[r²SCAN+rVV10] a-SiO2 slab with 4.1 surface OH per nm², reaction O-H* + Ru(cymene)(chd) → O-Ru(chd)(cymene·H)* (Ru(cymene)(chd) = (1,3-cyclohexadiene)(p-cymene)ruthenium) at a full inhibitor layer of acetic acid (bound by AcOH + OH* → C2H3O2* + H2O; 3.4 per nm²), less one molecule per cell,, slab cell with a surface area of 1.45 nm² (remark: an unconfirmed saddle; one patch of a glass that a learned potential made; the slab has a lower form): Bader charge of the reacting O atom at the transition state = -1.45 e, Bader charge of the reacting H atom at the transition state = 0.41 e, Bader charge of the reacting Ru atom at the transition state = 0.73 e, Bader charge of the reacting C atom at the transition state = -0.15 e